Calculated properties

formula  symmetry  case  measured  theory  remark  result
CsCrSe$_{2}$  R$\bar{3}$m, rhombohedral  substitutional chlorine on the selenium site, 1/14 substitution  -  HSE06  -  calculated largest E$_{g}$ near the Fermi energy 1.103 eV; calculated E$_{LUMO}$ − E$_{HOMO}$ 0.289 eV; M$_{tot}$ per cell 22 μ_B; maximum local spin moment 3.457 μ_B
RuP (ruthenium monophosphide)  C2/m, monoclinic  -  -  PET-OMat-S (machine-learned potential)  -  atomic volume 13.9 Å3/atom
Sc4Ge2Sb  I-42d  Ga substituting for Sb, 1 in 4  -  r2SCAN+SOC  -  mean density of states in a window of roughly ±0.4 eV centred on E$_{F}$ 0.656 states/eV per atom
ordered Mg$_{0.5}$Cd$_{0.5}$Sn$_{4}$Te$_{5}$  P4/m, tetragonal  -  -  HSE06  doubtful: it includes the strain energy of another functional's geometry  mixing enthalpy with respect to I4/m CdSn$_{4}$Te$_{5}$ and I4/m MgSn$_{4}$Te$_{5}$ 0.317 meV/atom
CaSnO$_{3}$ (calcium stannate)  R$\bar{3}$, rhombohedral  substitutional platinum on the calcium site, 1/6 substitution  -  MACE-MPA-0+D3(BJ) (machine-learned potential)  -  energy of substitution 8.16 eV
Ti2ZrMoSeS7  Cm  -  -  r2SCAN+rVV10  -  average distance from Se to its 3 nearest neighbors 2.561 Å; average distance from S to its 3 nearest neighbors 2.467 Å
LaZrNi$_{4}$Ga$_{2}$  P$\bar{6}$m2, hexagonal  -  -  PBEsol+SOC  -  mean density of states in a window of roughly ±0.4 eV centred on E$_{F}$ 0.716 states/eV per atom
LaSi2TaO8  I-4  neutral Si interstitial, 24-atom cell, from the pure elements  -  LDA  doubtful: it includes the strain energy of another functional's geometry  defect formation energy 3.91 eV
TaNi3Al2  P4/mmm  -  -  r2SCAN  -  mean density of states in a window of roughly ±0.4 eV centred on E$_{F}$ 0.639 states/eV per atom
ordered CrIn$_{2}$Se$_{3.5}$S$_{0.5}$  Cm, monoclinic  -  -  HSE06  -  calculated bandgap 0.00 eV
Hf2TaSe3Te3  Cm  neutral Ta-on-Hf antisite (next to 2 Se and 4 Te), 27-atom cell  -  optB88-vdW  -  mean density of states in a window of roughly ±0.4 eV centred on E$_{F}$ 0.405 states/eV per atom
V$_{13}$Pd$_{3}$  Amm2, orthorhombic  neutral vanadium vacancy (site 4 of 7), 32-site supercell, μ_V at the V-rich limit  -  PET-MAD-S 1.6 (machine-learned potential)  -  defect formation energy 2.93 eV
AuAl  I4/mcm  (110) surface, 12.3 Å film  -  PBEsol  -  vacuum work function 4.42 eV
MnZrS$_{3}$  P2$_{1}$/m, monoclinic  -  -  PBEsol+SOC  -  mean density of states in a window of roughly ±0.2 eV centred on E$_{F}$ 0.281 states/eV per atom; maximum local spin moment 4.046 μ_B; largest magnitude of the atomic orbital moment μ$_{L}$ 0.004 μ_B
beta-gallium(III) selenide  -  -  Ga2Se3 (phase not stated): formation enthalpy = -406 kJ/mol  PET-OMat-S+D3(BJ) (machine-learned potential)  -  formation energy from the elements -0.57 eV per atom
Au$_{4}$Cu$_{2}$Zn$_{3}$  C2/m, monoclinic  (010) surface, 5.7 Å slab  -  r2SCAN  doubtful  mean density of states in a window of roughly ±0.2 eV centred on E$_{F}$ 0.357 states/eV per atom